Compound; System; Method; Remark; Height of the +1/0 charge-state transition level above the valence band maximum of monoclinic HfO2 [eV]
O vacancy near the interface between monoclinic HfO2(001) and amorphous SiO2, HfO2 on top; site 3.5 Å inside monoclinic HfO2, counted from interface 2, coordinated to 3 Hf; HISS; "one site in one model; a nearby site is lower; a lower state of another sort isn't counted; the same calculation in HSE06 missed its lab check"; 4.71